Calculated properties

r2SCAN run on Na2Se2O7 (space group P-1, triclinic) finished: r.m.s. amplitude of vibration of sodium parallel to the a axis at 298 K = 0.160 Å, rms displacement of Na along the b axis at 298 K = 0.136 Å, Na c-axis RMS displacement at 298 K = 0.142 Å, r.m.s. amplitude of vibration of selenium parallel to the a axis at 298 K = 0.111 Å, rms displacement of Se along the b axis at 298 K = 0.110 Å, Se c-axis RMS displacement at 298 K = 0.103 Å
r2SCAN+U run on Rb2CoO3 (space group Cmce, orthorhombic) finished: r.m.s. amplitude of vibration of rubidium parallel to the a axis at 298 K = 0.128 Å, rms displacement of Rb along the b axis at 298 K = 0.135 Å, Rb c-axis RMS displacement at 298 K = 0.130 Å, r.m.s. amplitude of vibration of cobalt parallel to the a axis at 298 K = 0.085 Å, rms displacement of Co along the b axis at 298 K = 0.105 Å, Co c-axis RMS displacement at 298 K = 0.092 Å
r2SCAN run on K(H3PO4)(H2PO4) (space group P2_1/c, monoclinic) finished: r.m.s. amplitude of vibration of potassium parallel to the a axis at 298 K = 0.183 Å, rms displacement of K along the b axis at 298 K = 0.170 Å, K c-axis RMS displacement at 298 K = 0.174 Å, r.m.s. amplitude of vibration of hydrogen parallel to the a axis at 298 K = 0.197 Å, rms displacement of H along the b axis at 298 K = 0.202 Å, H c-axis RMS displacement at 298 K = 0.193 Å
r2SCAN+rVV10 run on Ba5Sb2O2 (space group P4/mmm, tetragonal) finished: Ba c-axis RMS displacement at 298 K = 0.136 Å, r.m.s. amplitude of thermal vibration of Ba transverse to the c-axis at T = 298 K = 0.128 Å, Sb c-axis RMS displacement at 298 K = 0.117 Å, r.m.s. amplitude of thermal vibration of Sb transverse to the c-axis at T = 298 K = 0.118 Å, O c-axis RMS displacement at 298 K = 0.105 Å, r.m.s. amplitude of thermal vibration of O transverse to the c-axis at T = 298 K = 0.121 Å
r2SCAN+rVV10 run on AgGe2AsSe6 (space group C2/c, monoclinic) finished: r.m.s. amplitude of vibration of silver parallel to the a axis at 298 K = 0.157 Å, rms displacement of Ag along the b axis at 298 K = 0.243 Å, Ag c-axis RMS displacement at 298 K = 0.182 Å, r.m.s. amplitude of vibration of germanium parallel to the a axis at 298 K = 0.113 Å, rms displacement of Ge along the b axis at 298 K = 0.124 Å, Ge c-axis RMS displacement at 298 K = 0.116 Å
r2SCAN+U run on Sr3CoRhO6 (space group C2/c, monoclinic) finished: r.m.s. amplitude of vibration of rhodium parallel to the a axis at 298 K = 0.059 Å, rms displacement of Rh along the b axis at 298 K = 0.060 Å, Rh c-axis RMS displacement at 298 K = 0.059 Å, r.m.s. amplitude of vibration of oxygen parallel to the a axis at 298 K = 0.091 Å, rms displacement of O along the b axis at 298 K = 0.088 Å, O c-axis RMS displacement at 298 K = 0.084 Å
r2SCAN run on Sr2Mg(BO3)2 (space group C2/m, monoclinic) finished: r.m.s. amplitude of vibration of strontium parallel to the a axis at 298 K = 0.070 Å, rms displacement of Sr along the b axis at 298 K = 0.079 Å, Sr c-axis RMS displacement at 298 K = 0.090 Å, r.m.s. amplitude of vibration of magnesium parallel to the a axis at 298 K = 0.077 Å, rms displacement of Mg along the b axis at 298 K = 0.068 Å, Mg c-axis RMS displacement at 298 K = 0.078 Å
r2SCAN+rVV10 run on ScInS3 (space group Cmc21) finished: r.m.s. amplitude of vibration of scandium parallel to the a axis at 298 K = 0.097 Å, rms displacement of Sc along the b axis at 298 K = 0.111 Å, Sc c-axis RMS displacement at 298 K = 0.098 Å, r.m.s. amplitude of vibration of indium parallel to the a axis at 298 K = 0.100 Å, rms displacement of In along the b axis at 298 K = 0.150 Å, In c-axis RMS displacement at 298 K = 0.097 Å
r2SCAN run on Dy2Zn(SO4)2(TeO3)2 (space group P-1, triclinic) finished: r.m.s. amplitude of vibration of dysprosium parallel to the a axis at 298 K = 0.081 Å, rms displacement of Dy along the b axis at 298 K = 0.077 Å, Dy c-axis RMS displacement at 298 K = 0.078 Å, r.m.s. amplitude of vibration of zinc parallel to the a axis at 298 K = 0.085 Å, rms displacement of Zn along the b axis at 298 K = 0.099 Å, Zn c-axis RMS displacement at 298 K = 0.089 Å
r2SCAN+rVV10 run on PtGeO4 (space group C2/m, monoclinic) finished: r.m.s. amplitude of vibration of oxygen parallel to the a axis at 298 K = 0.093 Å, rms displacement of O along the b axis at 298 K = 0.066 Å, O c-axis RMS displacement at 298 K = 0.065 Å
r2SCAN run on SrMnN2 (space group P2_1/c, monoclinic) finished: r.m.s. amplitude of vibration of strontium parallel to the a axis at 298 K = 0.098 Å, rms displacement of Sr along the b axis at 298 K = 0.099 Å, Sr c-axis RMS displacement at 298 K = 0.104 Å, r.m.s. amplitude of vibration of manganese parallel to the a axis at 298 K = 0.082 Å, rms displacement of Mn along the b axis at 298 K = 0.084 Å, Mn c-axis RMS displacement at 298 K = 0.088 Å
r2SCAN run on K6Si2O7 (space group P2_1/c, monoclinic) finished: r.m.s. amplitude of vibration of oxygen parallel to the a axis at 298 K = 0.133 Å, rms displacement of O along the b axis at 298 K = 0.121 Å, O c-axis RMS displacement at 298 K = 0.137 Å
r2SCAN run on rhombohedral chromium(III) sulfide (space group R-3, rhombohedral) finished: Cr c-axis RMS displacement at 298 K = 0.074 Å, r.m.s. amplitude of thermal vibration of Cr transverse to the c-axis at T = 298 K = 0.072 Å, S c-axis RMS displacement at 298 K = 0.080 Å, r.m.s. amplitude of thermal vibration of S transverse to the c-axis at T = 298 K = 0.074 Å
r2SCAN run on CrAsTe (space group Pca21) finished: r.m.s. amplitude of vibration of chromium parallel to the a axis at 298 K = 0.075 Å, rms displacement of Cr along the b axis at 298 K = 0.076 Å, Cr c-axis RMS displacement at 298 K = 0.075 Å, r.m.s. amplitude of vibration of arsenic parallel to the a axis at 298 K = 0.079 Å, rms displacement of As along the b axis at 298 K = 0.078 Å, As c-axis RMS displacement at 298 K = 0.078 Å
r2SCAN run on Tm2CuB4O10 (space group P21/c) finished: r.m.s. amplitude of vibration of boron parallel to the a axis at 298 K = 0.058 Å, rms displacement of B along the b axis at 298 K = 0.062 Å, B c-axis RMS displacement at 298 K = 0.058 Å, r.m.s. amplitude of vibration of oxygen parallel to the a axis at 298 K = 0.062 Å, rms displacement of O along the b axis at 298 K = 0.069 Å, O c-axis RMS displacement at 298 K = 0.063 Å
r2SCAN+rVV10 run on CsDyZnSe3 (space group Cmcm, orthorhombic) finished: r.m.s. amplitude of vibration of cesium parallel to the a axis at 298 K = 0.132 Å, rms displacement of Cs along the b axis at 298 K = 0.127 Å, Cs c-axis RMS displacement at 298 K = 0.178 Å, r.m.s. amplitude of vibration of dysprosium parallel to the a axis at 298 K = 0.088 Å, rms displacement of Dy along the b axis at 298 K = 0.119 Å, Dy c-axis RMS displacement at 298 K = 0.091 Å